A (101̄0)-oriented surface of BiGaTe₂ [No. 166] (5.1 Å film) was studied in DFT-LDA, where its EA equals 4.4 eV. A (100)-oriented surface of SnKH [No. 40] (9.3 Å film) was studied in sX-LDA, where its EA equals 2.9 eV.